First-principles data

PBE0-D3(BJ)//ωB97X-D3(BJ) run on gas-phase dissociative electron attachment e⁻ + InMe3(PH3) → InMe2(PH3) + CH3⁻ (remark: not checked against measurements) finished: thermochemical threshold energy at 0 K = 2.73 eV
PBE0-D3(BJ)//ωB97X-D3(BJ) run on the gas-phase dissociative ionization e⁻ + Zn(SiMe3)2 → Zn(SiMe3) + SiMe3⁺ + 2 e⁻ (remark: not checked against measurements) finished: thermochemical threshold energy at 0 K = 8.81 eV
CCSD(T)//ωB97X-D3(BJ) run on gas-phase dissociative electron attachment e⁻ + La(OMe)2 → La(OMe) + OCH3⁻ (remark: not checked against measurements) finished: thermochemical threshold energy at 0 K = 3.02 eV
B2GP-PLYP-D3(BJ)//ωB97X-D3(BJ) run on gas-phase dissociative ionization e⁻ + Ge(OEt)3 → Ge(OEt)2 + OEt⁺ (rearranged) + 2 e⁻ (remark: not checked against measurements) finished: thermochemical threshold energy at 0 K = 7.82 eV
PBE0-D3(BJ)//ωB97X-D3(BJ) run on gas-phase ion-pair formation e⁻ + AlMe3(NHMe2) → AlMe2(NHMe2)⁺ + CH3⁻ + e⁻ (remark: not checked against measurements) finished: thermochemical threshold energy at 0 K = 8.35 eV
CCSD(T)//ωB97X-D3(BJ) run on Br atom elimination from GeFBr₃ upon gas-phase electron capture to leave the GeFBr₂⁻ anion (remark: not checked against measurements) finished: thermochemical threshold energy at 0 K = -0.64 eV
CCSD(T)//ωB97X-D3(BJ) run on the gas-phase dissociative electron attachment e⁻ + BCl2(NHMe) → BCl(NHMe)⁻ + Cl (remark: not checked against measurements) finished: thermochemical threshold energy at 0 K = 4.41 eV
B2GP-PLYP-D3(BJ)//ωB97X-D3(BJ) run on the gas-phase dissociative electron attachment e⁻ + HfCl(NH2)2 → HfCl(NH2)⁻ + NH2 (remark: not checked against measurements) finished: thermochemical threshold energy at 0 K = 3.74 eV
B2GP-PLYP-D3(BJ)//ωB97X-D3(BJ) run on the gas-phase dissociative electron attachment e⁻ + InMe2(StBu) → InMe(StBu)⁻ + CH3 (remark: not checked against measurements) finished: thermochemical threshold energy at 0 K = 0.71 eV
B2GP-PLYP-D3(BJ)//ωB97X-D3(BJ) run on the gas-phase ion-pair formation e⁻ + Hdmap → (CH3)2NCH2CHCH3⁺ (rearranged) + OH⁻ + e⁻, parent molecule: 1-dimethylamino-2-propanol (remark: not checked against measurements) finished: thermochemical threshold energy at 0 K = 7.03 eV
r2SCAN-D4//ωB97X-D3(BJ) run on gas-phase EI fragmentation pathway RhBr(CO)₂ + e⁻ → [RhBr(CO)]⁺ + CO + 2e⁻ (remark: not checked against measurements; an electronic state is unsure) finished: thermochemical threshold energy at 0 K = 11.06 eV
PBE0-D3(BJ)//ωB97X-D3(BJ) run on gas-phase ion-pair formation e⁻ + GeCl2(PMe3) → GeCl2⁻ + PMe3⁺ + e⁻ (remark: not checked against measurements) finished: thermochemical threshold energy at 0 K = 7.35 eV
B2GP-PLYP-D3(BJ)//ωB97X-D3(BJ) run on gas-phase dissociative ionization e⁻ + ZnEt(OtBu) → Zn(OtBu) + C2H5⁺ + 2 e⁻ (remark: not checked against measurements) finished: thermochemical threshold energy at 0 K = 11.00 eV
CCSD(T)//ωB97X-D3(BJ) run on gas-phase electron–AlBrI collision process yielding the AlBr⁺ fragment ion, a neutral I atom and 2 free electrons (remark: not checked against measurements) finished: thermochemical threshold energy at 0 K = 10.58 eV
PBE0-D3(BJ)//ωB97X-D3(BJ) run on the gas-phase dissociative electron attachment e⁻ + AlBr3(py) → AlBr2(py) + Br⁻, py: pyridine (remark: not checked against measurements) finished: thermochemical threshold energy at 0 K = 1.20 eV
PBE0-D3(BJ)//ωB97X-D3(BJ) run on gas-phase electron-impact dissociative ionization RhH(CO)₄ + e⁻ → H⁺ + Rh(CO)₄ + 2e⁻ (remark: not checked against measurements) finished: thermochemical threshold energy at 0 K = 16.36 eV